Calculated properties

ScTi2PtN (space group I4/mcm); GGA-PBEsol; density of states within about 0.4 eV of the Fermi level 0.593 states/eV per atom
CrMn2Si (space group P4/mmm); optB86b-vdW; density of states within about 0.4 eV of the Fermi level 0.784 states/eV per atom
orthorhombic Mg₂Ag₃PdZn₂ (space group Fmmm, #69); SG4; density of states within about 0.4 eV of the Fermi level 0.300 states/eV per atom
Cu3Au-type MnPt₃; HSE; density of states within about 0.4 eV of the Fermi level 0.499 states/eV per atom; spin polarisation near the Fermi level 8.06 %; largest spin moment on one atom 4.301 μB [experimental value: ordered moment 3.64 μB (Cu3Au type, for Mn)]
cubic V₃P (space group Pm3̄n, #223); r²SCAN (remark: doubtful: the average over energy may be far from the value at the Fermi level itself, and can even change the other way); density of states within about 0.4 eV of the Fermi level 0.734 states/eV per atom
orthorhombic RuCoNi₂Si₈ (space group Fmmm, #69); HISS; density of states within about 0.4 eV of the Fermi level 0.194 states/eV per atom
Y3Pd3ZnCd2 (space group Amm2); r²SCAN; density of states within about 0.4 eV of the Fermi level 0.639 states/eV per atom; energy of mixing from YPdZn and YPdCd in the P-62m structure -3.203 meV/atom
B1 scandium nitride, Y replacing Sc, 1/27 substitution; GGA-PBEsol; density of states within about 0.4 eV of the Fermi level 0.037 states/eV per atom
Pd4PtNiGe3 (space group P1), neutral Ge vacancy (site 1 of 3), 27-atom cell; r²SCAN; density of states within about 0.4 eV of the Fermi level 0.384 states/eV per atom
WC-type NbN (space group P-6m2); HSE12s; density of states within about 0.4 eV of the Fermi level 0.058 states/eV per atom
trigonal ZrMoCN (space group P3, #143), neutral Mo-on-Zr antisite (3-fold site), calculated in a cell of 36 atoms; HSE; density of states within about 0.4 eV of the Fermi level 0.289 states/eV per atom
eta2-AlCu (space group C2/m, #12); mBEEF; density of states within about 0.4 eV of the Fermi level 0.206 states/eV per atom
alpha-tantalum hemicarbide (space group P3̄m1, #164), Cl replacing C, doped with 16.7% chlorine; r2SCAN+D3(BJ)-ATM; density of states within about 0.4 eV of the Fermi level 0.384 states/eV per atom
BaZn2AlGe (space group I4mm), neutral Ge vacancy, 25-atom cell; rev-vdW-DF2; density of states within about 0.4 eV of the Fermi level 0.373 states/eV per atom
trigonal Ta₄Mn₆NiAu (space group P3̄m1, #164); GGA-PBEsol; density of states within about 0.4 eV of the Fermi level 0.966 states/eV per atom; shear modulus (Hill average) 117.6 GPa; Young's modulus (Hill average) 307.8 GPa; highest zone-centre vibration of the computed cell 331.0 cm⁻¹; energy of mixing from Ta2Mn3Au and Ta2Mn3Ni in the P63/mmc structure 7.147 meV/atom; Poisson's ratio (Hill average) 0.309
Ti2V2Cu (space group Fmmm); optPBE-vdW; density of states within about 0.4 eV of the Fermi level 1.249 states/eV per atom